Calculated properties

SiGeO4 (space group Cc) (+0.8% isotropic strain within the (001) plane) was studied in PET-OMat-S (machine-learned potential), where its volume per atom equals 16.4 Å^3/atom.
Within r²SCAN, HfCu2 (space group P6/mmm) (+1.5% isotropic strain within the (0001) plane) is found to have a calculated bandgap energy of 0.00 eV.
RbAuSeTe2 (space group C2/c) was studied in r²SCAN, where its volume per atom equals 35.8 Å^3/atom.
Sc3Al (space group Pm-3m) was studied in PBEsol, where its 300 K electron mean free path equals 3.201 nm.
Within HSE12s, NbCoSi2 (space group P4/nmm) is found to have an electronic density of states near the Fermi level (within about 0.2 eV) of 0.277 states/eV per atom.
Ag2NiSnS4 (space group Fmm2) was studied in BEEF-vdW, where its magnetic moment per atom equals 0.00 μ_B/atom.
Within PBEsol, Sr2MgN6C6O6 (space group R-3) is found to have a volume per atom of 10.5 Å^3/atom.
Cd3HgMn2Te6 (space group P3m1) was studied in r²SCAN (remark: not the ground state), where its volume per atom equals 34.2 Å^3/atom.
Within optB86b-vdW, Ca3SiF2 (space group Cmcm) (remark: doubtful: it includes the strain energy of another functional's geometry) is found to have a heat of formation of -2.25 eV atom⁻¹.
Within r²SCAN, NH4At (space group Imm2) (+2% isotropic strain within the (001) plane) is found to have a lowest q = 0 optical phonon frequency ν_opt (minus sign if imaginary) of -112.0 1/cm, an orientationally averaged electronic relative permittivity ε_r,∞ of 3.050 and a directionally averaged long-wavelength refractive index of 1.746.
YBiOS2 (space group Ima2) was studied in LDA, where its calculated bandgap energy equals 1.52 eV.
CaAl4As4Se (space group R3m) was studied in GW (G0W0 from r2SCAN), where its calculated smallest valence-to-conduction band gap at the same k-point equals 2.209 eV.
L12 Ni3Sn (space group Pm-3m) was studied in AM05 (remark: without LO-TO splitting), where its highest phonon wavenumber at q = 0 (without LO–TO splitting) equals 265 1/cm.
tetragonal ZrOS (space group P4/nmm) was studied in SOGGA11-X, where its calculated bandgap energy equals 3.41 eV.
NbCu3 (space group Pm-3m) was studied in RPA@PBEsol (remark: doubtful: it includes the strain energy of another functional's geometry), where its heat of formation equals 0.35 eV atom⁻¹.
RuCuAl (space group P4/nmm) was studied in HSE06, where its electronic density of states near the Fermi level (within about 0.2 eV) equals 0.418 states/eV per atom.
Zr2TaNb5S12 (space group P1) was studied in vdW-DF-C09, where its electron effective mass equals 0.50 m_e.
Within RPA@r2SCAN, CsNaS (space group P-6m2) is found to have a heat of formation of -1.29 eV atom⁻¹.
Mo2TaW2N5 (space group P3m1) was studied in OFR2, where its volume per atom equals 10.3 Å^3/atom.
Fe2CoMn3 (space group P2/m) was studied in HSE06 (remark: not the ground state; doubtful), where its calculated bandgap energy equals 0.00 eV.
Within r²SCAN, TiZn2Si (space group P4/mmm) is found to have a lowest q = 0 optical phonon frequency ν_opt (minus sign if imaginary) of 155.5 1/cm.
SrMgTiPt2 (space group I-4m2) was studied in MACE-MPA-0 (machine-learned potential), where its B_0 equals 72 GPa.
Within PET-MAD-S 1.6 (machine-learned potential), Ba5CaSr3Mg3 (space group Cmm2) is found to have a volume per atom of 49.6 Å^3/atom.
Within LDA, ScRhAu2 (space group P4/mmm) is found to have a B_0 of 194 GPa.
Sc4TiVPd6 (space group C2/m) was studied in rMS-RPBEl, where its magnetic moment per atom equals 0.23 μ_B/atom.
Within r2SCAN50, CsK3Au2Sb2 (space group Pm) (in the unit cell of CsK3Au2As2) is found to have a calculated smallest valence-to-conduction band gap at the same k-point of 3.469 eV.
Within PBEsol, Li2CdSnS3Se (space group Cm) is found to have an electron effective mass of 0.22 m_e.
Within r2SCAN0, NaScW2O8 (space group I-4) is found to have a calculated smallest valence-to-conduction band gap at the same k-point of 6.106 eV.
Co7In (space group Fm-3m) (in the unit cell of Rh7In) was studied in HSEsol, where its calculated bandgap energy equals 0.00 eV.
Nb4N2SnS (space group P-6m2) was studied in PBEsol, where its volume per atom equals 14.2 Å^3/atom.
Co2AlGe2 (space group P-3m1) (in the unit cell of Co2AlSi2) was studied in r²SCAN, where its ρ_0 × λ (∥ c) equals 21.70 10⁻¹⁶ Ω m².
ZrCoNi4 (space group F-43m) (2.5 GPa) was studied in HSE06, where its electronic density of states near the Fermi level (within about 0.2 eV) equals 0.360 states/eV per atom, its spin polarization near E_F equals -27.34 % and its highest spin moment of any atom equals 1.916 Bohr magnetons.